Calculated properties

We ran r2SCAN on orthorhombic SrCaSi (100) in Pnma (outermost layer Sr, subsurface Ca) and found that its surface energy is 0.7 J/m2. When the (101) surface of B2S3 in P21/c (ending in S (out of BS) over B (out of BS), S, BS, B4S6, BS, S, BS, BS and S) is calculated with r2SCAN+rVV10, the surface energy is 0.2 J/m2. When the (110) surface of Sc3RhC4 in C2/m (ending in C over Sc, C and Rh) is calculated with r2SCAN, the surface energy is 1.6 J/m2. When monoclinic SiSeS (100) in C2/m (outermost layer Se, subsurface S) is calculated with r2SCAN+rVV10, the surface energy is 0.1 J/m2. When triclinic C24H28B2CaN16O2 (10-1) in P-1 (outermost layer H, subsurface H and HN) is calculated with r2SCAN+rVV10, the surface energy is 0.1 J/m2. When α-MnSO4 (001) (outermost layer half a layer of Mn, subsurface O) is calculated with r2SCAN+U, the surface energy is 0.7 J/m2. We ran r2SCAN+rVV10 on orthorhombic Y6RhTe2 (101) in Pnma (outermost layer Y, subsurface 2 Y) and found that its surface energy is 1.1 J/m2. When orthorhombic Bi6Cr2O15 (100) in Ccc2 (outermost layer half a layer of O, subsurface O and O) is calculated with r2SCAN, the surface energy is 0.7 J/m2. When rhombohedral CaBi3O6 (12-32) in R-3 (outermost layer Bi, subsurface Bi and O) is calculated with r2SCAN, the surface energy is 0.4 J/m2. We ran r2SCAN on the (100) surface of titanite-type CaSi2O5 in C2/c (ending in O over O and CaSi2O) and found that its surface energy is 0.6 J/m2. When monoclinic InWO4 (11-1) in P21/c (outermost layer O, subsurface O and In2W2O4) is calculated with r2SCAN+U, the surface energy is 0.8 J/m2. We ran r2SCAN on cubic BaAuGa (100) in P213 (outermost layer Ga, subsurface Ba) and found that its surface energy is 0.8 J/m2.